First-principles data

| compound | space group | system | method | remark | result |
|---|---|---|---|---|---|
| cubic In2Ge(110) slab | Fm-3m | 11.9 Å slab | WC | - | work function 3.98 eV |
| monoclinic NiS2 | P2_1/c | freestanding sheet, thickness 1 layer | r2SCAN+rVV10 | - | electron affinity 4.36 eV |
| cubic ScTiIrCo | F-43m | Hf at the Ti position (Hf_Ti), 1-in-8 replacement | SevenNet-l3i5 (machine-learned potential) | - | substitution energy -0.17 eV |
| Ba3Ge2Te6 | I4/mmm | neutral Ba interstitial, 33-atom cell, from the pure elements | MS-B86bl | doubtful: it includes the strain energy of another functional's geometry | defect formation energy -1.58 eV |
| monoclinic Pb2Sn6Se7S | Cm | - | SOGGA | - | hole mass (harmonic mean over directions) 0.124 m_e |
| trigonal Ta2W2S7Te | P3m1 | Nb at the W position (Nb_W) (next to 3 S and 3 Te), 1-in-8 replacement | r2SCAN+D3(BJ)-ATM+SOC | doubtful: the cells may differ in a second way, such as a distortion that only some of them made, so their differences needn't come from the stated change | density of states within about 0.4 eV of the Fermi level 0.426 states/eV per atom |
| coesite (SiO2) | - | Se at the Si position (Se_Si) (site 2 of 2), 1-in-8 replacement | GGA-PBEsol | - | substitution energy 8.14 eV |
| orthorhombic Si4C3Ge | Pmm2 | P at the C position (P_C) (site 2 of 2), 1-in-12 replacement | r²SCAN | - | density of states within about 0.4 eV of the Fermi level 0.139 states/eV per atom |